Calculated properties

crystal & symmetry & experimental value & method & E_form [eV atom⁻¹] \\
\hline
Ca2CuH5 & No. 107 & - & DFT-r2SCAN & -0.47 \\
NbSe2IBr & No. 8 & - & r2SCAN+rVV10 & -0.78 \\
double perovskite Sr2AlTaO6 & Fm-3m & - & r2SCAN+rVV10 & -3.44 \\
LiBeF3 & No. 161 & LiBeF3 (phase not stated): formation enthalpy = -394.8 kcal/mol (298 K) & r2SCAN+rVV10 & -3.36 \\
Heusler Cu2HfAl & Fm-3m & - & DFT-r2SCAN & -0.37 \\
Na3CrO3F3 & No. 1 & - & r2SCAN+rVV10 & -2.42 \\
TlInCl2 & No. 166 & - & r2SCAN+rVV10 & -1.04 \\
NaBa2TcH6 & No. 164 & - & DFT-r2SCAN & -0.45 \\